Calculated properties

Compound, Space group, Case, Method, Vacuum work function [eV]
AgAu2, Cmcm, "(100) facet, 8.2 Å thick layer", DFT-r2SCAN, 4.6
AlIrMnNb, F-43m, "(110) facet, 10.7 Å thick layer", DFT-PBEsol, 4.7
Al5Ni2Nb, I4/mmm, "(100) facet, 9.8 Å thick layer", r2SCAN+rVV10, 4.6
cubic double perovskite MoYBa2O6, -, "(110) facet, 8.8 Å thick layer", DFT-HSE06, 2.8